crystal & space group & functional & remark & mixing energy relative to Ti$_{3}$ZnN and Ti$_{3}$ZnC in the Pm-3m structure [meV per atom] \\
\hline
trigonal C$_{2}$NTi$_{9}$Zn$_{3}$ & P-3m1, #164 & SG4 & doubtful: it includes the strain energy of another functional's geometry & -2.129 \\
Ti9Zn3CN2 & P-3m1 & SG4 & doubtful: it includes the strain energy of another functional's geometry & -1.897 \\